Simulation summary

Q: What does r²SCAN+D3(BJ) give for CoRh3O8 [R-3m] (remark: doubtful: the cell and its end members may not have kept one structure)?
A: The formation energy referenced to the R-3m phases of CoO2 and RhO2 is 12.46 meV per atom.